Calculated properties

Task: estimate the RPBE result for diffusion of Ta along the fcc Rh Σ5 (310)[001] symmetric tilt GB (remark: the same calculation in r2SCAN missed its lab check).
Answer: Ta_Rh–V_Rh pair migration barrier along [001] 1.05 eV, Ta_Rh–V_Rh pair migration barrier along [1-30] 1.20 eV, activation energy for migration of the Ta interstitial or interstitialcy along [001] 0.56 eV and activation energy for migration of the Ta interstitial or interstitialcy along [1-30] 0.69 eV